DFT results

We ran HSE06 hybrid DFT on a Rh_Al center in Al2SbAs (space group P-4m2) (chemically ordered alloy) and found that its nearest-neighbour distance dNN of Rh (neighbour: As), charge +1 is 2.41 Å, its off-center displacement of Rh (charge state +1) is 0.25 Å, its nearest-neighbour distance dNN of Rh (neighbour: As), charge 0 is 2.40 Å, its off-center displacement of Rh (charge state 0) is 0.36 Å, its nearest-neighbour distance dNN of Rh (neighbour: As), charge -1 is 2.45 Å and its off-center displacement of Rh (charge state -1) is 0.27 Å.